Computed values

When Sc6ZnP2 (P-62m) is calculated with r2SCAN, the total magnetic moment per atom is 0.69 μB/atom.
When LaMn2SiC (Cmcm) is calculated with r2SCAN, the E_f is -0.40 eV atom⁻¹.
We ran r²SCAN+U on FeTiO3 (Cmcm) and found that its electron band mass is 2.50 mₑ.
When Zr10VBi5 (I422) is calculated with r2SCAN, the DOS at EF is 0.60 per eV per atom.